| Compound | Space group | System | Method | Remark | Result |
|---|---|---|---|---|---|
| orthorhombic NbMoHf₂O₈ | C222 | - | DFT (r2SCAN) | - | magnetic moment 0.25 μB/atom |
| tetragonal Ti₃Pd₅ | P4/mmm | W_Pd center (next to 5 Pd and 5 Ti), 1 in 20 | DFT (r2SCAN) | - | substitution energy 3.03 eV |
| AcAt₃ | - | thin film exposing the (0001) face, about 12 Å thick, with Br for the outermost At | hybrid DFT (HSE06) | - | ionization potential 5.69 eV |
| tetragonal PtPd₂Al | I4/mcm | (101) surface, 6.7 Å film | DFT (LDA) | doubtful: it includes the strain energy of another functional's geometry | surface energy 2.06 J/m2 |
| tetragonal MgLa₂N₂ | I4/mmm | Fe_Mg center, 1 in 5 | HISS | - | density of states within about 0.4 eV of the Fermi level 0.222 states/eV per atom; spin polarisation near the Fermi level -11.11 %; net spin moment of the cell 2.679 μB; largest spin moment on one atom 2.912 μB |
| triclinic AlPSSe₃ | P1 | Br_S center, 1 in 8 | DFT (PBEsol) | - | net spin moment of the cell 1 μB; largest spin moment on one atom 0.216 μB |
| tetragonal Ta₃Mo₂ | I4/mmm | - | hybrid DFT (HSE06) | - | density of states within about 0.2 eV of the Fermi level 0.776 states/eV per atom |
| orthorhombic InAlPSb | P222₁ | As_Sb center, 6.25% As | hybrid DFT (HSE06) | - | calculated widest gap near the Fermi level 0.981 eV; calculated gap between filled and empty levels 0.981 eV |
| orthorhombic LiCu₂AgO₄ | Pmm2 | - | HISS | doubtful: a missing or small moment may come from starting with too little spin, or none | density of states within about 0.4 eV of the Fermi level 0.271 states/eV per atom |
| AgBSe2 | - | Al substituting for B in a sheet, 1 in 8 | DFT (r2SCAN) | doubtful | ionization potential 5.75 eV |
| orthorhombic InPb₂I₅ | Fmmm | neutral Iᵢ center, 32-atom cell, from the pure elements | DFT (r2SCAN) | - | formation energy 1.56 eV |
| rhombohedral lithium hexachloroiridate(IV) | R3̄ | - | rVV10 | - | volume 20.7 Å³/atom |
| cubic RhCo₃ | Pm3̄m | (311) surface, 5.4 Å film | PET-OMat-S (machine-learned potential) | - | surface energy 2.38 J/m2 |
| monoclinic Ge₂Si₅ | Cm | neutral V_Ge center (site 2 of 4), 42-atom cell, Si-rich | DFT (LDA) | doubtful: it includes the strain energy of another functional's geometry | formation energy 3.21 eV |
| Sr2AuCu | P21/m | (100) surface, 11.5 Å film | DFT (LDA) | doubtful: it includes the strain energy of another functional's geometry | surface energy 0.63 J/m2 |
| tetragonal MoCo₂Ni | I4̄m2 | (100) surface, 7.1 Å film | DFT (PBEsol) | - | density of states within about 0.2 eV of the Fermi level 1.247 states/eV per atom; spin polarisation near the Fermi level -30.19 %; largest spin moment on one atom 1.461 μB |